First-principles data

CsIr2GaSi (space group I4mm) | PBE | ρ: 8.04 g/cc | E<sub>hull</sub> (compound itself excluded from the hull): 205 meV per atom | atomisation energy per atom: 4.76 eV per atom | D(E<sub>F</sub>): 0.40 per eV per atom
Cs<sub>2</sub>PtF<sub>4</sub> (space group P4/mmm) | r2SCAN+rVV10 | ρ: 5.39 g/cc | E<sub>hull</sub> (compound itself excluded from the hull): 67 meV per atom | atomisation energy per atom: 3.94 eV per atom
B2 BaSe | r2SCAN+rVV10 | ρ: 5.82 g/cc | E<sub>hull</sub> (compound itself excluded from the hull): 154 meV per atom | atomisation energy per atom: 4.70 eV per atom; vs experiment: BaSe (Fm-3m): cohesive energy = 191 kcal/mol (298 K); BaSe (cubic, Fm-3m): density = 5.02 g/cm³ (298 K)
AgTe (space group Fm-3m) | r2SCAN | ρ: 7.92 g/cc | E<sub>hull</sub> (compound itself excluded from the hull): 55 meV per atom | atomisation energy per atom: 2.59 eV per atom | D(E<sub>F</sub>): 0.52 per eV per atom; vs experiment: AgTe (empressite, Pnma): density = 7.61 g/cm³
TiPtH (space group P4/nmm) | r2SCAN | ρ: 11.93 g/cc | atomisation energy per atom: 4.93 eV per atom | D(E<sub>F</sub>): 0.412 per eV per atom
2M-WS2 (space group C2/m) | r2SCAN+D4 | ρ: 7.44 g/cc | E<sub>hull</sub> (compound itself excluded from the hull): 176 meV per atom | D(E<sub>F</sub>): 0.32 per eV per atom; vs experiment: WS2 (tungstenite, hexagonal, P63/mmc): density = 7.5 g/cm³ (283 K)
Zr<sub>3</sub>Al<sub>5</sub>Sn<sub>2</sub> (space group Cmmm) | r2SCAN | ρ: 5.49 g/cc | E<sub>hull</sub> (compound itself excluded from the hull): 89 meV per atom | atomisation energy per atom: 4.59 eV per atom | D(E<sub>F</sub>): 0.35 per eV per atom
Na<sub>6</sub>Li<sub>2</sub>Ti<sub>7</sub>O<sub>18</sub> (space group C222<sub>1</sub>) | r2SCAN | ρ: 3.43 g/cc | E<sub>hull</sub> (compound itself excluded from the hull): 28 meV per atom | atomisation energy per atom: 5.71 eV per atom
La(CN)<sub>3</sub> (space group Fm-3m) | r2SCAN+rVV10 | ρ: 1.38 g/cc | E<sub>hull</sub> (compound itself excluded from the hull): 624 meV per atom | atomisation energy per atom: 6.09 eV per atom
Pt<sub>5</sub>AlP (space group P4/mmm) | r2SCAN | ρ: 16.40 g/cc | E<sub>hull</sub> (compound itself excluded from the hull): -31 meV per atom | atomisation energy per atom: 5.72 eV per atom | D(E<sub>F</sub>): 0.12 per eV per atom
SrPtAl (space group Pnma) | r2SCAN | ρ: 7.54 g/cc | atomisation energy per atom: 4.58 eV per atom | D(E<sub>F</sub>): 0.48 per eV per atom
ThCr2Si2-type BaRh<sub>2</sub>As<sub>2</sub> (space group I4/mmm) | PBE | ρ: 7.55 g/cc | E<sub>hull</sub> (compound itself excluded from the hull): -118 meV per atom | atomisation energy per atom: 4.68 eV per atom | D(E<sub>F</sub>): 0.70 per eV per atom
CaCeBi<sub>2</sub>O<sub>6</sub> (space group C2/m) | r2SCAN | ρ: 7.21 g/cc | E<sub>hull</sub> (compound itself excluded from the hull): 93 meV per atom | atomisation energy per atom: 5.10 eV per atom
Li2ZnIn2O5 (space group Cm) | r2SCAN | ρ: 6.10 g/cc | atomisation energy per atom: 4.22 eV per atom
Hf<sub>2</sub>CuSi<sub>4</sub> (space group Cmcm) | r2SCAN | ρ: 8.15 g/cc | E<sub>hull</sub> (compound itself excluded from the hull): 3 meV per atom | atomisation energy per atom: 5.56 eV per atom | D(E<sub>F</sub>): 0.25 per eV per atom
GaAlAsP (space group P3m1) | r2SCAN+rVV10 | ρ: 3.93 g/cc | E<sub>hull</sub> (compound itself excluded from the hull): 41 meV per atom | atomisation energy per atom: 3.89 eV per atom